DFT results

Q: What does DFT (LDA) give for RhCo (C2/m)?
A: The density of states within about 0.2 eV of the Fermi energy is 1.443 states/eV per atom, the ⟨vF⟩ is 2.658 10⁵ m/s, the spin polarization ratio near the Fermi energy is 8.15 % and the maximum local spin moment is 1.563 μ_B.

Task: estimate the r2SCAN+D3(BJ) result for the (001) surface of rock-salt GeC (Fm-3m) (6.5 Å film).
Answer: density of states within about 0.2 eV of the Fermi energy 0.422 states/eV per atom

Task: estimate the DFT-PBE result for orthorhombic Cu2O3Sr(100) (Cmmm) (t_film = 4.0 Å).
Answer: density of states within about 0.2 eV of the Fermi energy 0.597 states/eV per atom

Task: estimate the DFT-r2SCAN result for a (110)-oriented film of AuPbY (≈10 Å thick, Au → Hg substitution at the outermost Au sites).
Answer: density of states within about 0.2 eV of the Fermi energy 0.617 states/eV per atom

Task: estimate the DFT (LDA) result for the (100) surface of PdNiGe2 (Pmn21) (5.3 Å film).
Answer: density of states within about 0.2 eV of the Fermi energy 0.437 states/eV per atom

Q: What does DFT-PBE give for the (11-20) surface of RuPdSi4 (R-3m) (6.1 Å film)?
A: The density of states within about 0.2 eV of the Fermi energy is 0.450 states/eV per atom.

Task: estimate the DFT (LDA) result for a sheet of Fe2PBr (P4mm) (3 layers).
Answer: density of states within about 0.2 eV of the Fermi energy 0.713 states/eV per atom, spin polarization ratio near the Fermi energy -23.10 % and maximum local spin moment 2.296 μ_B

Q: What does PBE+D3(BJ) give for tetragonal Ag2AlSbSr (I4mm)?
A: The density of states within about 0.2 eV of the Fermi energy is 0.283 states/eV per atom.

Task: estimate the DFT (LDA) result for orthorhombic CHfZr(100) (Pmn2_1) (t_film = 6.6 Å).
Answer: density of states within about 0.2 eV of the Fermi energy 0.711 states/eV per atom

Task: estimate the DFT-PBE result for rhombohedral AuPd(10-10) (R-3m) (t_film = 4.9 Å) (remark: doubtful).
Answer: density of states within about 0.2 eV of the Fermi energy 1.007 states/eV per atom

Task: estimate the DFT-PBE result for monoclinic PdPtSi2 (P2_1/m).
Answer: density of states within about 0.2 eV of the Fermi energy 0.252 states/eV per atom

Q: What does DFT (LDA) give for a (010)-oriented film of GeNiPdSi (thickness t ≈ 12 Å (ordered-cell indices), Pt substitution at the outermost Ge sites)?
A: The density of states within about 0.2 eV of the Fermi energy is 0.503 states/eV per atom.

Q: What does DFT-PBEsol give for rock-salt InN(110) (t_film = 6.6 Å)?
A: The density of states within about 0.2 eV of the Fermi energy is 0.185 states/eV per atom.

Task: estimate the PW91 result for WC-type NbN (P-6m2).
Answer: density of states within about 0.2 eV of the Fermi energy 0.119 states/eV per atom

Task: estimate the vdW-DF-cx result for the (001) surface of TiTa2N3 (I4/mmm) (13.0 Å film).
Answer: density of states within about 0.2 eV of the Fermi energy 0.430 states/eV per atom

Q: What does DFT-PBE give for orthorhombic MoW3(010) (Immm) (t_film = 9.0 Å)?
A: The density of states within about 0.2 eV of the Fermi energy is 0.721 states/eV per atom.

Task: estimate the DFT-PBE result for the (001) surface of Pt2Mo-type VNi2 (Immm) (15.0 Å film).
Answer: density of states within about 0.2 eV of the Fermi energy 1.085 states/eV per atom

Task: estimate the DFT-PBEsol result for a (100)-oriented film of TaW (≈11 Å thick, Ta → Mo substitution at the outermost Ta sites).
Answer: density of states within about 0.2 eV of the Fermi energy 1.224 states/eV per atom

Task: estimate the optB88-vdW result for trigonal Co2Fe(0001) (P-3m1) (t_film = 6.2 Å).
Answer: density of states within about 0.2 eV of the Fermi energy 1.144 states/eV per atom, spin polarization ratio near the Fermi energy -67.50 % and maximum local spin moment 2.496 μ_B

Task: estimate the DFT-PBE result for orthorhombic Ge2Si2TaW(010) (Amm2) (t_film = 4.6 Å).
Answer: density of states within about 0.2 eV of the Fermi energy 0.848 states/eV per atom

Q: What does PBE+D3(BJ) give for a 2D slab of trigonal HfSeTe (P3m1) (4-layer stack)?
A: The density of states within about 0.2 eV of the Fermi energy is 0.212 states/eV per atom.

Q: What does WC give for hexagonal C2NbTa(11-20) (P-6m2) (t_film = 7.4 Å)?
A: The density of states within about 0.2 eV of the Fermi energy is 0.544 states/eV per atom.

Q: What does PBE+D3(BJ) give for a 2D slab of rhombohedral NbSSe (R3m) (4-layer stack)?
A: The density of states within about 0.2 eV of the Fermi energy is 0.889 states/eV per atom.

Task: estimate the DFT-r2SCAN result for the (010) surface of MoAl2 (Cmmm) (12.1 Å film).
Answer: density of states within about 0.2 eV of the Fermi energy 0.814 states/eV per atom

Q: What does DFT-PBE give for rhombohedral CGeSi2(11-20) (R3m) (t_film = 5.0 Å)?
A: The density of states within about 0.2 eV of the Fermi energy is 0.305 states/eV per atom.

Task: estimate the DFT-PBEsol result for orthorhombic CHf2Si (Pmn2_1).
Answer: density of states within about 0.2 eV of the Fermi energy 0.446 states/eV per atom

Task: estimate the DFT-PBE result for orthorhombic Al2CoCu(010) (Pmc2_1) (t_film = 10.2 Å).
Answer: density of states within about 0.2 eV of the Fermi energy 0.599 states/eV per atom

Q: What does DFT-PBEsol give for D022 Ni3V(100) (t_film = 5.2 Å)?
A: The density of states within about 0.2 eV of the Fermi energy is 1.419 states/eV per atom.

Q: What does DFT-PBEsol give for monoclinic IrPtSi2(010) (P2_1/m) (t_film = 3.5 Å)?
A: The density of states within about 0.2 eV of the Fermi energy is 0.503 states/eV per atom.

Task: estimate the DFT (LDA) result for hexagonal AuLi2P(0001) (P6_3/mmc) (t_film = 15.6 Å).
Answer: density of states within about 0.2 eV of the Fermi energy 0.074 states/eV per atom

Task: estimate the DFT-PBEsol result for the (100) surface of NbReSi4 (C2/m) (15.9 Å film).
Answer: density of states within about 0.2 eV of the Fermi energy 0.390 states/eV per atom

Task: estimate the DFT-r2SCAN result for a (100)-oriented film of MoTaW (thickness t ≈ 8 Å (ordered-cell indices), Ti substitution at the outermost Mo sites).
Answer: density of states within about 0.2 eV of the Fermi energy 0.936 states/eV per atom